Computed values

| Compound | Case | Theory | Remark | XPS chemical shift of Cu 2p3/2 from the substrate component [eV] | Initial-state contribution to the Cu 2p3/2 core-level shift relative to the substrate peak [eV] | Final-state term of ΔE_B(Cu 2p3/2) relative to the substrate peak [eV] |
|---|---|---|---|---|---|---|
| bare Cu2O(111) | surface Cu atom (bonded to O, and to Cl of the adsorbate; 0.7 Å below the adsorbate-free surface's top heavy atom; Cu-O 1.85 Å, Cu-adsorbate Cl 2.10 Å) beside reacted SiCl4 (split into Cl3Si (on Cu and O) and Cl (on Cu)), coverage 0.81 per nm² | r2SCAN ΔSCF on r2SCAN+rVV10 geometries | its lab check passed, but had no case like this; another termination may be more stable; the surface is metastable, as it has a lower form; includes a rearrangement of the slab; other products may be lower; less sure for a transition metal in a compound | 0.31 | 0.15 | 0.16 |